- amorphous Al2O3 bearing 7.2 OH groups per square nanometer, C atom (bonded to 3 H and S) of intact adsorbed MeSO3H, surface coverage 0.90 nm⁻²: PBEsol ΔSCF on r2SCAN+rVV10 geometries (remark: not checked against measurements; one small patch, and a learned potential made the glass; the surface is metastable, as it has a lower form; at best metastable, as a reacted form is lower) C 1s BE shift relative to C coordinated to 3 H and one S in methanesulfonic acid (MSA) vapor -1.06 eV
- amorphous SiO2 with 4.1 OH per nm², reaction O-[C3H9Si]* + HfCl4 → O-HfCl3* + [C3H9Si]Cl at a full inhibitor layer of (dimethylamino)trimethylsilane (bound by SiMe3(NMe2) + H* → SiC3H9* + C2H7N; 2.8 per nm²), 1.45 nm² cell, gas at 10 Pa: transition-state theory on rev-vdW-DF2//r2SCAN+rVV10 (remark: not checked against measurements; one patch of a glass that a learned potential made; the slab has a lower form; with estimated vibrations) log10 of the site-normalized net reaction rate in s⁻¹ at 150 °C, with competing channels neglected -15.1, log10 of the site-normalized net reaction rate in s⁻¹ at 250 °C, with competing channels neglected -12.4, log10 of the site-normalized net reaction rate in s⁻¹ at 350 °C, with competing channels neglected -10.6
- KTaO3 perovskite, stress-free, space group Pm-3m, pseudocubic axes a ≤ b ≤ c: DFT (PBEsol) (remark: not checked against measurements) mean angle subtended at a shared anion by adjacent octahedral cations 180.0 °
- indium gallium oxide (amorphous, 1 In per 5 Ga), In atom (neighbours O at 2.08, 2.10, 2.11, 2.23, 2.24 and 2.33 Å; nearest metal Ga at 2.96 Å; 3.99 Å from the defect) at an O vacancy holding one H (charge 0; as H on metal; the missing O was bonded to 3 Ga; nearest metals Ga at 1.6 Å, Ga at 1.9 Å, Ga at 2.3 Å, Ga at 3.4 Å and Ga at 3.6 Å): r2SCAN meta-GGA (remark: a learned potential made the glass; this form is never the stable one in HSE06) s-channel spin population in the atom's projector augmented-wave sphere 0.001 electrons, p spin population ρp inside the atom's PAW sphere -0.001 electrons, nd↑ − nd↓ in the atom's PAW sphere 0.000 electrons
- AlMe2Cl adsorbed on diamond(100)-(2×1), with one H on each dimer atom, molecular adsorption, coverage 0.99 nm⁻²: r2SCAN+rVV10 Bader charge on the adsorbate (net, positive for electron loss) -0.01 e, ΔE_vac on adsorption 0.18 eV
- ferroelectric lithium tantalate in R3c, C_O: r2SCAN with HSE06 band edges (remark: such peaks were too low in GaN) peak photon energy emitted if hole capture by the -2 charge state is radiative 2.27 eV
- reaction MoHCp(CO)3* → MoCp(CO)3* + H* on Mo(110): harmonic transition-state theory on r2SCAN+rVV10//rev-vdW-DF2 (remark: the same calculation in rev-vdW-DF2 missed its lab check on barriers; it probably has a faster way to split) log10 of the forward rate constant in s⁻¹ at 200 °C 13.0, log10 of the forward rate constant in s⁻¹ at 300 °C 13.1, log10 of the forward rate constant in s⁻¹ at 400 °C 13.1, log10 of the reverse rate constant in s⁻¹ at 300 °C, per site at unit coverages 2.7, log10 of the reactive uptake coefficient per gas-surface collision at T = 300 °C 0.0
- (0001) face of beta-Si3N4 bearing 6.0 NH2 and 6.0 NH species per square nanometre, C atom (in C4H8O; bonded to 3 H and C) of reacted butanal (turned into C4H10NO (with NH2 from the slab, on Si)), surface coverage 0.67 nm⁻²: r2SCAN+rVV10 (remark: other products may be lower) bond distance R(C–H) 1.09 angstrom, internuclear distance of the carbon-carbon bond 1.52 angstrom, height h above the top non-H atom of the adsorbate-free slab 3.0 angstrom